{"formula": "Zn7Ge(SH)8Cl8", "sg": "P1", "xc": "r²SCAN", "STH level depth [eV]": 2.50, "E_ST (hole) [eV]": 1.13}
{"formula": "Ba2CaO3", "sg": "P-3m1", "xc": "r²SCAN", "STH level depth [eV]": 1.33, "E_ST (hole) [eV]": 0.50}
{"formula": "PF5", "sg": "P63/mmc", "xc": "r²SCAN+rVV10", "STH level depth [eV]": 5.67, "E_ST (hole) [eV]": 1.92}
{"formula": "Na2Ba2(O2)3", "sg": "C2/m", "xc": "r²SCAN", "STH level depth [eV]": 2.61, "E_ST (hole) [eV]": 1.14}